Simulation summary

| Formula | Space group | System | Method | Mean width of the phonons, as a share of their frequency, at 300 K by the Boltzmann equation in r2SCAN, with one element's mass changed [%] | Share of the lattice thermal conductivity that is tunnelling between modes at 300 K by the Boltzmann equation in r2SCAN, with one element's mass changed [%] | Share of the heat-carrying phonons' scattering that is by four-phonon collisions at 300 K by the Boltzmann equation in r2SCAN, with one element's mass changed [%] | Free path beyond which half of the heat is carried at 300 K by the Boltzmann equation in r2SCAN, with one element's mass changed [nm] |
|---|---|---|---|---|---|---|---|
| TlDy3Te2 | Immm | temperature: 300, mass of: Te, mass: 32.0 | Boltzmann equation in r2SCAN, with Te's mass set to 32 | 0.50 | 0.63 | 23.7 | 66.0 |